r2SCAN+SOC predicts that a C substitutional on N (site 3 of 6) in ordered Zr0.5Ti0.5N (P4mm, no. 99) (1 in every 24 substituted) has a substitution energy of 1.72 eV.